DFT results

- 3-atom Re cluster on H-covered Si(100)-(2×1), each dimer atom bearing one H, most stable isomer identified, with any surface reaction: r2SCAN+rVV10 (remark: this method missed its lab check; may include a change of the surface itself; an atom lies within the surface; it reacts with the surface, and a lower structure may well be missing) energy per atom relative to the bulk metal 2.37 eV, binding energy per atom against free atoms (positive if bound) 5.59 eV
- InP(110)-supported Zn_4 cluster (bare support), best structure from the search, no reaction with the substrate: rev-vdW-DF2 (remark: the same calculation in r2SCAN+rVV10 missed its lab check; the flat form isn't level) energy per atom relative to the bulk metal 0.37 eV, binding energy per atom against free atoms (positive if bound) 0.73 eV